Ca3In2N4 (C2/m) / DFT-r2SCAN / magnetic moment 0.00 μB/atom
orthorhombic Ta4Ni3H (Amm2) / DFT-r2SCAN / magnetic moment 0.00 μB/atom